With rev-vdW-DF2, we obtain for bilayer GaS (parallel orientation) at sliding coordinate 0.5 (0 = AbbA BccB, 1 = AbbA CaaC) (out-of-plane pressure of 1 GPa, stacking labeled bottom to top, anions in uppercase) (remark: not checked against measurements) an energy or enthalpy relative to AbbA BccB stacking of 21.15 meV per unit cell and a vertical distance between the nearest atomic planes of adjacent layers of 3.076 angstrom.